DFT results

ZrTiSnSe6 (#156) / LDA / calculated band gap: 0.00 eV
Li2H6SO3 (#38) / r2SCAN+D3(BJ) (remark: doubtful) / hole mass (harmonic mean over directions): 1.258 m_e
ordered Ge0.5Si0.5C (#187) / HSE06+D3(BJ) / calculated band gap: 2.29 eV
ZnSnP2 (#115), -1% biaxial strain in the (001) plane / r²SCAN / volume: 22.3 Å³ per atom
Cs2ZrCl6 (#164), +1.5% uniaxial strain along [1-100] / HSE / mean transverse strain: -0.343 %
In2GaAlAs4 (P-4m2) / HSE / calculated smallest direct gap: 1.121 eV
SrMg3La2 (#123) / optPBE-vdW / volume: 32.9 Å³ per atom
AsBi3P2 (#8) / HSE06+D3(BJ) (remark: doubtful: the cell and its end members may not have kept one structure) / energy of mixing from AsP5 and AsBi5 in the Cm structure: 56.61 meV/atom
IrSiGe (#31) / SCAN / density of states within about 0.4 eV of the Fermi level: 0.357 states/eV per atom
MnFe2Al3 (#123) / PET-OMat-S (machine-learned potential) / bulk modulus: 155 GPa
NbZr3C4 (#47), on the lattice of NbTi3C4 / r²SCAN / mean distance to the nearest neighbour: 2.170 Å / mean distance from the Zr site to its 6 nearest neighbours: 2.193 Å
ordered MgS0.5Se0.5 (#141), at 2 GPa / GGA-PBEsol (remark: without LO-TO splitting) / top optical phonon: 302 cm⁻¹
Sc2InO (#166) / HSE / bulk modulus: 108 GPa
rock-salt PbSe, +0.5% biaxial strain in the (110) plane / HSE / calculated smallest direct gap: 0.733 eV [expt.: unstrained PbSe (rocksalt, Fm-3m): smallest direct gap 0.29 eV (300 K)]
CdAl4P4Te (R3m), on the lattice of CdAl4P4Se / HSE / calculated band gap: 0.74 eV
MgPtPdGe (#47) / HSE / density of states within about 0.2 eV of the Fermi level: 0.335 states/eV per atom / mean Fermi velocity: 8.486 10⁵ m/s
Li2SiS3 (#9) / HSE / calculated smallest direct gap: 4.343 eV / shear modulus (Hill average): 18.72 GPa / Young's modulus (Hill average): 48.11 GPa / Poisson's ratio (Hill average): 0.285 / longitudinal speed of sound in a polycrystal: 5.627 km/s / transverse speed of sound in a polycrystal: 3.087 km/s
Al2BP3 (Imm2), +1.5% biaxial strain in the (001) plane / GGA-PBEsol / energy relative to the unstrained cell: 4.030 meV/atom / mean in-plane stress, positive in tension: 2.483 GPa
Cs2HfCl2I4 (C2/m) / MS0 / volume: 42.1 Å³ per atom
Y2CS (#160), -0.75% biaxial strain in the (11-20) plane / PBEsol0 / calculated band gap: 1.68 eV
MgHg2SSe2 (P3m1) / r²SCAN / density of states within about 0.2 eV of the Fermi level: 0.335 states/eV per atom
ScZr4Cd (#65) / HSE (remark: doubtful: it relaxed to a cell whose proportions differ from the given one's by over 8%) / lowest optical phonon at the zone centre (negative if imaginary): 82.03 cm⁻¹
Ca6ZrS8 (#225) / GGA-PBEsol / mean electron mass: 0.58 electron masses
wurtzite InSb, +3% shear strain between [0001] and [1-100] / r²SCAN / mean distance to the nearest neighbour: 2.831 Å / shortest distance from Sb to its first shell of neighbours: 2.829 Å / longest distance from Sb to its first shell of neighbours: 2.847 Å